Formula  Case  Theory  Remark  Relative change in interlayer spacing from the bulk value for cation layers 4 and 5 (layer 1 at the positive face of the polarisation) [%]
Pca2_1 ZrO2 (111) slab in vacuum (5 cation layers)  polar axis along c, 2 H2O adsorbed on each surface per 46 Å² cell  r2SCAN+rVV10  not checked against measurements; it may have no barrier to the lower form; only metastable  0.5